Formula; Space group; System; Theory; Result
Pd₂Al₃Sn; Pn3̄m; -; PET-OMat-S (machine-learned potential); volume per atom 19 Å3/atom
Ruddlesden-Popper Ba₂SnO₄; -; +1.5% [001]/[100] shear strain; r2SCAN; lowest optical-branch frequency at the BZ center (negative for an imaginary mode) 90.64 cm⁻¹
Zr₂TaNbO₈F₂; P2; (001) biaxial strain, ε = +2.25%; r2SCAN; lowest optical-branch frequency at the BZ center (negative for an imaginary mode) 100.5 cm⁻¹
ScInN₂; R3̄m; (0001) biaxial strain, ε = -1.5%; r2SCAN; "strain energy per atom 8.393 meV per atom; mean biaxial stress (tension positive) -7.247 GPa"